Simulation summary

When orthorhombic Zr2B3 (No. 63) is calculated with r²SCAN, the bulk modulus B0 is 208 GPa. We ran r2SCAN+rVV10 on monoclinic Sn2(SO4)F2·H2O (No. 14) and found that its bulk modulus B0 is 26 GPa. When trigonal BaZrPd2Sb2 (No. 164) is calculated with r2SCAN+rVV10, the bulk modulus B0 is 77 GPa. When monoclinic CaAgGe2O6 (No. 15) is calculated with r²SCAN, the bulk modulus B0 is 68 GPa. We ran r²SCAN on tetragonal Ta2NbW (No. 123) and found that its bulk modulus B0 is 222 GPa. We ran r²SCAN on orthorhombic Sc2Zn3Al3 (No. 47) and found that its bulk modulus B0 is 89 GPa. We ran r²SCAN on tetragonal Ru2CrGa (No. 123) and found that its bulk modulus B0 is 238 GPa. We ran r2SCAN+U on cubic Ba2SrFeO6 (No. 225) and found that its bulk modulus B0 is 110 GPa. We ran r²SCAN on CrPd5 (P-62m) and found that its bulk modulus B0 is 170 GPa. When Rh2IrS6 (C2/m) is calculated with r²SCAN, the bulk modulus B0 is 122 GPa. When Cu4MnS5 (I-4) is calculated with r²SCAN, the bulk modulus B0 is 80 GPa. When orthorhombic Tb2ZrS5 (No. 62) is calculated with r²SCAN, the bulk modulus B0 is 91 GPa. We ran r2SCAN+rVV10 on C18H16CoN6O2S2 (P-1) and found that its bulk modulus B0 is 18 GPa. When rhombohedral Sc2VAl3 (No. 166) is calculated with r²SCAN, the bulk modulus B0 is 95 GPa. We ran r²SCAN on trigonal Y2MgAg3 (No. 164) and found that its bulk modulus B0 is 70 GPa. When Sc2NiPd (P4/mmm) is calculated with r²SCAN, the bulk modulus B0 is 119 GPa. When cubic PaPt5 (No. 216) is calculated with r²SCAN, the bulk modulus B0 is 239 GPa. We ran r²SCAN on monoclinic Mg3MnS4 (No. 13) and found that its bulk modulus B0 is 81 GPa. When C10H10N4OS (P-1) is calculated with r2SCAN+rVV10, the bulk modulus B0 is 16 GPa. When monoclinic Ag2Au3S3 (No. 5) is calculated with r2SCAN+rVV10, the bulk modulus B0 is 43 GPa. We ran r²SCAN on tetragonal La12ScSn3 (No. 123) and found that its bulk modulus B0 is 38 GPa. We ran r2SCAN+rVV10 on tetragonal SrLa2Se4 (No. 122) and found that its bulk modulus B0 is 62 GPa. We ran r²SCAN on orthorhombic MgRhPt (No. 74) and found that its bulk modulus B0 is 172 GPa. When tetragonal NbNiPt5 (No. 123) is calculated with r²SCAN, the bulk modulus B0 is 231 GPa.